Simulation summary

HSE06 on r2SCAN geometries (VASP) run on BAs in F-43m, cubic, Te solute atom at an As lattice site, coherent TB on (111),, rotation twin, q = +1, ΔE = E(defect at twin) − E(defect in bulk on the polar fault's lower-energy side) (remark: not checked against measurements; uncertain by about 0.005 eV from the potential step across the fault) finished: segregation energy in a hexagonally stacked layer 1.1 Å from the fault centre towards the cation face = -0.024 eV, relative defect energy ΔE at a cubic (k) site 1.7 Å from the fault mid-plane towards the anion-polar face = -0.019 eV
r2SCAN (VASP) run on GaAs in F-43m, cubic, Sn substituting for As at the (110) antiphase boundary, laterally shifted from the ideal geometry, q = -1, referenced to the corresponding bulk site (remark: not checked against measurements; the reference site may not be converged) finished: relative energy of the site adjacent to 1 As and 3 Ga atoms at a distance of 1.1 Å from the middle of the fault = -0.543 eV, E_seg (3.0 Å from the fault midplane, coordinated by 4 Ga) = 0.081 eV, E_seg (5.0 Å from the fault midplane, coordinated by 4 Ga) = -0.030 eV, E_seg (7.0 Å from the fault midplane, coordinated by 4 Ga) = 0.064 eV
HSE06 on r2SCAN geometries (VASP) run on Ge in Fd-3m, cubic, interstitial Ag at the (111) extrinsic stacking fault, charge state +1, relative to its most stable bulk site (remark: not checked against measurements) finished: E_seg (0.4 Å from the fault midplane, coordinated by 4 Ge) = -0.045 eV, E_seg (3.3 Å from the fault midplane, coordinated by 6 Ge) = -0.230 eV
r2SCAN (VASP) run on InP in F-43m, Ti on In's site at the coherent twin boundary on (111), a rotation twin, charge +1, relative to its site in the bulk on the polar fault's lower-energy side (remark: not checked against measurements; uncertain by about 0.005 eV from the potential step across the fault) finished: E_site (hexagonal stacking, 1.3 Å from the fault midplane toward the anion face) = -0.026 eV, site energy ΔE in a cubic stacking environment, 2.1 Å from the centre of the planar defect towards the cation-terminated face = -0.006 eV, relative defect energy ΔE at a cubic (k) site 4.7 Å from the fault mid-plane towards the anion-polar face = 0.009 eV, site energy ΔE in a cubic stacking environment, 5.6 Å from the centre of the planar defect towards the cation-terminated face = 0.004 eV
r2SCAN (VASP) run on SiC in P63mc, hexagonal, one P atom replacing Si at a (6,2) stacking fault (double Shockley type) on the (0001) plane, 4H, Zhdanov sequence running toward the Si face, q = +1, with respect to the same defect at the bulk cubic site on the polar fault's low-energy side (remark: not checked against measurements; uncertain by about 0.01 eV from the potential step across the fault) finished: relative defect energy ΔE at a cubic (k) site 0.9 Å from the fault mid-plane towards the anion-polar face = 0.100 eV, site energy ΔE in a cubic stacking environment, 1.6 Å from the centre of the planar defect towards the cation-terminated face = 0.165 eV, relative defect energy ΔE at a cubic (k) site 3.5 Å from the fault mid-plane towards the anion-polar face = 0.037 eV, site energy ΔE in a cubic stacking environment, 4.1 Å from the centre of the planar defect towards the cation-terminated face = 0.231 eV, E_site (hexagonal stacking, 13.5 Å from the fault midplane toward the anion face) = 0.047 eV
PBEsol on rescaled r2SCAN geometries (VASP) run on Al in Fm-3m, cubic, Sn solute atom at an Al lattice site, coherent TB on (111),, referenced to the corresponding site in the bulk crystal (remark: not checked against measurements) finished: segregation energy in a hexagonally stacked layer 0.0 Å from the fault centre = -0.079 eV, site energy at 2.3 Å from the fault center (cubic stacking) = -0.012 eV
HSE06 on r2SCAN geometries (VASP) run on AlSb in F-43m, cubic, B substituting for Al at an intrinsic stacking fault (ISF) on (111), q = 0, with respect to the same defect in the bulk (remark: not checked against measurements) finished: segregation energy in a hexagonally stacked layer 0.5 Å from the fault centre towards the cation face = 0.027 eV, E_site (hexagonal stacking, 3.1 Å from the fault midplane toward the anion face) = 0.041 eV, site energy ΔE in a cubic stacking environment, 4.0 Å from the centre of the planar defect towards the cation-terminated face = -0.007 eV
PBEsol on rescaled r2SCAN geometries (VASP) run on Si in P63/mmc, hexagonal, Sb substituting for Si at the I3-type (T2) stacking fault on the (0001) plane, q = +1, with respect to the same defect in the bulk (remark: not checked against measurements) finished: segregation energy in a hexagonally stacked layer 1.2 Å from the fault centre = -0.008 eV, site energy at 2.0 Å from the fault center (cubic stacking) = 0.034 eV
r2SCAN (VASP) run on InAs in F-43m, cubic, Na interstitial at the (111) intrinsic stacking fault, charge q = +1, vs. its ground-state bulk site on the polar fault's lower-energy side (remark: not checked against measurements; uncertain by about 0.005 eV from the potential step across the fault) finished: E_site (1.7 Å from the fault midplane toward the cation face, neighbors: 3 As + 3 In) = -0.254 eV, site energy at 1.8 Å from the fault center toward the anion face, next to 3 As and 3 In = -0.241 eV, E_site (4.9 Å from the fault midplane toward the cation face, neighbors: 4 In + 6 As) = 0.097 eV, relative energy of the site coordinated by 4 As, 4.9 Å from the fault centre towards the anion-terminated face = 0.020 eV, site energy E_site for a position adjacent to 4 As and offset 5.8 Å from the middle of the fault toward the cation-polar face = -0.002 eV, site energy at 5.8 Å from the fault center toward the anion face, next to 4 In and 6 As = 0.125 eV
r2SCAN (VASP) run on GaP in F-43m, cubic, P-site vacancy at the (110)-plane antiphase boundary, laterally shifted from the ideal geometry, q = +1, referenced to the corresponding bulk site (remark: not checked against measurements; the reference site may not be converged) finished: relative energy of the site adjacent to 1 P and 3 Ga atoms at a distance of 1.0 Å from the middle of the fault = -0.830 eV, E_seg (2.9 Å from the fault midplane, coordinated by 4 Ga) = -0.359 eV, E_seg (4.8 Å from the fault midplane, coordinated by 4 Ga) = -0.012 eV, E_seg (6.8 Å from the fault midplane, coordinated by 4 Ga) = -0.115 eV
HSE06 on r2SCAN geometries (VASP) run on AlP in F-43m, cubic, Bi substituting for P at an intrinsic stacking fault (ISF) on (111), q = 0, with respect to the same defect in the bulk (remark: not checked against measurements) finished: E_site (hexagonal stacking, 0.4 Å from the fault midplane toward the anion face) = -0.026 eV, segregation energy in a hexagonally stacked layer 2.8 Å from the fault centre towards the cation face = -0.021 eV
DFT (PBEsol) run on Cu in Fm-3m, cubic, molybdenum impurity atom on the (111) facet, unreconstructed vicinal (557) surface, A-type steps, terrace width 12.4 Å, one Mo per 7.6 Å of step length, relative to Mo substituting for a surface Cu atom at the terrace center (remark: not checked against measurements) finished: substitutional site energy at a step-edge Cu position = 0.50 eV, substitutional site energy at a surface-layer Cu position at the step bottom = -0.22 eV, site energy as a step-attached adatom (extra Cu atom referenced to the bulk) = 1.07 eV, E_site (solute adatom on the terrace, μ_Cu = E_bulk per atom) = 2.07 eV